GaAlN2 in P3m1, P3m1 order with 50% unlike pairs by WC → calculated bandgap energy 2.58 eV